1. Hf-doped rocksalt GaN with Hf on 18.8% of cation sites and charge-compensating cation vacancies on 6.25%, no applied stress, one SQS realization with cell contents Ga$_{36}$Hf$_{9}$N$_{48}$: r2SCAN+rVV10 volume per cation site 19.98 Å³
2. Gd-doped m-Hf$_{0.5}$Zr$_{0.5}$O$_{2}$ (P21/c), 6.25 cat% Gd, with 1.56% compensating O vacancies, lattice-matched to the polar phase's (111) plane under +3% biaxial strain, own minimum-energy orientation, cation disorder from a single Hf$_{15}$Zr$_{15}$Gd$_{2}$O$_{63}$ SQS: r2SCAN+rVV10 volume per cation site 34.50 Å³, mean in-plane stress (positive if tensile) -0.1 GPa
3. polar orthorhombic (Pca21) ZrO2 with Y on 6.25% of the cation sites and Ta on 6.25% of the cation sites, (001) film at +2% biaxial strain, one quasi-random Zr28Y2Ta2O64 cell, uniform polarization reversal with oxygen crossing the cation planes, through Pbcm: r2SCAN+rVV10 volume per cation site (at the transition state) 33.83 Å³, computed band gap (at the transition state) 3.85 eV
4. Hf$_{0.5}$Zr$_{0.5}$O$_{2}$:Co (Pca2₁, 3.12% cation-site substitution, 1.56% of O sites vacant for charge balance), no applied stress, one SQS realization with cell contents Zr$_{16}$Hf$_{15}$CoO$_{63}$: r2SCAN+rVV10 volume per cation site 33.49 Å³, mean polar displacement of the anions from their fluorite sites 0.274 Å, net spin moment of the cell (from a start with parallel spins) 3 μB
5. antipolar orthorhombic (Pbca) Hf0.5Zr0.5O2 with Gd on 3.12% of the cation sites and Ta on 3.12% of the cation sites, stress-free, one quasi-random Hf15Zr15GdTaO64 cell: r2SCAN+rVV10 volume per cation site 33.38 Å³
6. wurtzite GaN doped with Sc (25% of all cation sites), with the dopants filling adjacent c-planes in sequence, σ = 0, Ga$_{36}$Sc$_{12}$N$_{48}$ supercell: r2SCAN+rVV10 volume per cation site 24.11 Å³, c/a ratio 1.620, mean internal parameter u 0.3790
7. Ga$_{0.75}$Sc$_{0.25}$N with 8.33% cation-site Al doping in the layered-hexagonal (h-BN-type) phase, layers held planar, no applied stress, one SQS realization with cell contents Ga$_{32}$Sc$_{12}$Al$_{4}$N$_{48}$: r2SCAN+rVV10 volume per cation site 22.85 Å³, c/a ratio 1.329
8. antipolar o-ZrO$_{2}$ (Pbca) with 3.12% Sr cation substitution compensated by 1.56% vacancies on the O sublattice, lattice-matched to the polar phase's (001) plane under -1% biaxial strain, own minimum-energy orientation, cation disorder from a single Zr$_{31}$SrO$_{63}$ SQS: r2SCAN+rVV10 volume per cation site 33.66 Å³, mean in-plane stress (positive if tensile) -3.0 GPa
9. wurtzite Al0.75Sc0.25N with Hf on 6.25% of the cation sites and compensating vacancies on 2.08% of the cation sites, (0001) film at 0% biaxial strain, one quasi-random Al32Sc12Hf3N48 cell: r2SCAN+rVV10 volume per cation site 22.86 Å³, c/a ratio 1.505, mean internal parameter u 0.4040, mean in-plane stress (positive if tensile) 0.0 GPa
10. HfO$_{2}$ in space group Pca2₁ (No. 29), (111) layer biaxially strained by +2%: r2SCAN+rVV10 volume per cation site 33.88 Å³, mean polar displacement of the anions from their fluorite sites 0.266 Å, mean in-plane stress (positive if tensile) 7.1 GPa
11. (Zn, Si)-codoped AlN in the rocksalt structure (8.33% and 8.33% of cation sites, respectively), no applied stress, one SQS realization with cell contents Al$_{40}$Zn$_{4}$Si$_{4}$N$_{48}$: r2SCAN+rVV10 volume per cation site 16.55 Å³
12. wurtzite Al$_{0.67}$Sc$_{0.33}$N co-doped with Mg (8.33% of cation sites) and Ti (8.33% of cation sites), no applied stress, one SQS realization with cell contents Al$_{24}$Sc$_{16}$Ti$_{4}$Mg$_{4}$N$_{48}$: r2SCAN+rVV10 volume per cation site 23.55 Å³, c/a ratio 1.481, mean internal parameter u 0.4055
13. tetragonal P42/nmc ZrO$_{2}$ with La and Ta substituting 6.25% and 6.25% of the cations, respectively, lattice-matched to the polar phase's (001) plane under +2% biaxial strain, own minimum-energy orientation, cation disorder from a single Zr$_{28}$La$_{2}$Ta$_{2}$O$_{64}$ SQS: r2SCAN+rVV10 (remark: the tetragonal cell is distorted, and is tetragonal only on average) volume per cation site 35.57 Å³, mean in-plane stress (positive if tensile) 5.3 GPa
14. polar orthorhombic HfO$_{2}$ containing Zr on 25% of the cation sites in a planar arrangement, adjacent cation planes normal to the b axis being filled in turn, Hf$_{24}$Zr$_{8}$O$_{64}$ cell at zero stress, most favorable ferroelectric switching path found without constraints in 32 formula units: r2SCAN+rVV10 volume per cation site (at the transition state) 33.04 Å³, computed band gap (at the transition state) 4.66 eV
15. wurtzite AlN co-doped with Zn (25% of cation sites) and W (8.33% of cation sites), no applied stress, one SQS realization with cell contents Al$_{32}$Zn$_{12}$W$_{4}$N$_{48}$: r2SCAN+rVV10 volume per cation site 22.12 Å³, c/a ratio 1.601, mean internal parameter u 0.3790
16. layered hexagonal (held flat) AlN with Ca on 4.17% of the cation sites and Zr on 4.17% of the cation sites, stress-free, one quasi-random Al44Ca2Zr2N48 cell: r2SCAN+rVV10 volume per cation site 20.31 Å³, c/a ratio 1.260
17. polar orthorhombic (Pca21) HfO$_{2}$ with Lu on 3.12% of the cation sites and Nb on 3.12% of the cation sites, zero stress, one Hf$_{30}$LuNbO$_{64}$ SQS supercell, best unconstrained minimum-energy path found for switching 32 f.u.: r2SCAN+rVV10 volume per cation site (at the transition state) 32.90 Å³, computed band gap (at the transition state) 3.61 eV
18. wurtzite GaN co-doped with Sr (25% of cation sites) and Sn (25% of cation sites), fully relaxed, one Ga$_{24}$Sr$_{12}$Sn$_{12}$N$_{48}$ SQS, uniform switching through the layered hexagonal (P6_3/mmc) structure: r2SCAN+rVV10 (remark: an electronic state is unsure) volume per cation site (at the transition state) 28.43 Å³, c/a ratio (at the transition state) 1.305
19. Ti-doped polar orthorhombic HfO$_{2}$ (Pca2₁) with Ti on 6.25% of cation sites, Hf$_{30}$Ti$_{2}$O$_{64}$ SQS (one configuration), (111) film strained biaxially by +3%, collective polarization reversal, anions crossing the cation planes, Pbcm-mediated: r2SCAN+rVV10 volume per cation site (at the transition state) 33.37 Å³, computed band gap (at the transition state) 3.33 eV
20. halite-type GaN with ytterbium replacing 33.3% of the host cations, no applied stress, one SQS realization with cell contents Ga$_{32}$Yb$_{16}$N$_{48}$: r2SCAN+rVV10 volume per cation site 22.60 Å³
21. Hf$_{0.5}$Zr$_{0.5}$O$_{2}$:Ca (Pca2₁, 3.12% cation-site substitution, 1.56% of O sites vacant for charge balance), film orientation (111), -3% biaxial strain, Zr$_{16}$Hf$_{15}$CaO$_{63}$ simulation cell, one quasi-random structure: r2SCAN+rVV10 volume per cation site 32.58 Å³, mean polar displacement of the anions from their fluorite sites 0.284 Å, mean in-plane stress (positive if tensile) -12.6 GPa
22. polar orthorhombic (Pca21) Hf0.5Zr0.5O2 with B on 12.5% of the cation sites and compensating vacancies on 3.12% of the O sites, stress-free, one quasi-random Hf14Zr14B4O62 cell, uniform polarization reversal with oxygen crossing the cation planes, through Pbcm: r2SCAN+rVV10 volume per cation site (at the transition state) 33.01 Å³, computed band gap (at the transition state) 3.81 eV
23. HfO$_{2}$:Al (Pca2₁, Al on 12.5% of cation sites, 3.12% of O sites vacant for charge balance), dopants filling adjacent (010) cation planes in turn, Hf$_{28}$Al$_{4}$O$_{62}$ cell at zero stress, coherent polarization reversal in which polar layers become spacers and vice versa: r2SCAN+rVV10 (remark: includes an atom's hop to another site; another path to the same state is lower) volume per cation site (at the transition state) 34.32 Å³, computed band gap (at the transition state) 4.17 eV
24. Hf$_{0.5}$Zr$_{0.5}$O$_{2}$:Ga (Pca2₁, 6.25% cation-site substitution, 1.56% of O sites vacant for charge balance), (001) film, ε$_{xx}$ = ε$_{yy}$ = -3%, single SQS cell (Hf$_{15}$Zr$_{15}$Ga$_{2}$O$_{63}$), lowest unconstrained switching pathway found, 32 f.u. switched: r2SCAN+rVV10 volume per cation site (at the transition state) 32.01 Å³, computed band gap (at the transition state) 4.01 eV